anatase (TiO2), vanadium replacing titanium, total magnetization (μB): 0 for q = +1, 1 for q = 0
functional: HISS
configuration coordinate displacement ΔQ for the +1/0 transition: 2.01 amu^½ Å
maximum ionic displacement between the +1 and 0 charge states: 0.16 Å

porous OSG (SiCOH) network of composition Si27C18O45H54 with three Si atoms for every two methyl groups, reaction Si-O + H2S → Si-SH + H-O of one molecule with one Si-O bond, single site chosen for a low-energy transition state: bond length 1.63 Å, Si under attack with 3 O and 1 C neighbors, departing O with 2 Si neighbors and a bond angle of 144°
functional: r2SCAN+rVV10
remark: the glass is a bond-switching model
calculated E_LUMO − E_HOMO at Γ for the starting cell without the molecule: 6.33 eV
calculated Γ-point electronic gap of the cell in the initial state (molecule in place, not yet reacted): 5.00 eV
calculated Eg (Γ point, TS): 4.74 eV
calculated HOMO–LUMO gap of the product cell at Γ: 5.68 eV

normal Si-Si bond with added nitrogen near the Si(001)/SiO2 interface in model 3, 1.6 Å from interface 1 on the Si side
functional: r2SCAN
remark: one site in one model; the defect moves or rebonds away from this site; not checked against measurements
reaction energy ΔE for passivation with a reservoir of N2 molecules (Fermi level in the middle of the silicon band gap, negative when exothermic): -1.48 eV
E(products) − E(reactants) for passivation by NH3 yielding 3/2 H2, with εF at silicon midgap: -0.49 eV

zirconium-doped 2H-MoSe2 (P63/mmc) at a doping level of 6.7×10²⁰ atoms/cm³ (4.17% Mo-site substitution), bulk layered structure, periodically repeated neutral impurities, r2SCAN+rVV10 lattice of the pure host, spin-orbit coupling not included
functional: HSE06 on r2SCAN+rVV10 geometries
remark: not checked against measurements; its carriers are neither clearly free nor bound
calculated HOMO–LUMO gap of the doped supercell over the sampled k-points: 0.129 eV